Pd25Ge9 in P-3, substitutional platinum impurity at the palladium site (next to 3 Ge and 9 Pd), substituted fraction x = 1/25 | r²SCAN | density of states within about 0.4 eV of the Fermi level: 0.416 states/eV per atom
U4Co3PtSn2 in Amm2 | GGA-PBEsol | magnetic moment: 0.37 μB/atom
V3Ni2 in I4/mmm | r²SCAN | density of states within about 0.2 eV of the Fermi level: 0.889 states/eV per atom
LiNi2Si in Fm-3m, (1 1 0) slab, 3.9 Å thin film | mBEEF | work function: 3.93 eV
Ge (germanium) in C2/m | GGA-PBEsol | density of states within about 0.4 eV of the Fermi level: 0.463 states/eV per atom
Sc4Co in I4/m | r²SCAN | formation energy: -0.10 eV/atom
SrRh2Sn2 in Cmme, Bi substituting for Sn (5-fold site), 1 in 12 | r²SCAN+SOC | density of states within about 0.4 eV of the Fermi level: 0.574 states/eV per atom
Ba2PtCuSb2 in P-6m2, substitutional tin impurity at the antimony site (next to 3 Pt), substituted fraction x = 1/8 | BLYP | density of states within about 0.4 eV of the Fermi level: 0.424 states/eV per atom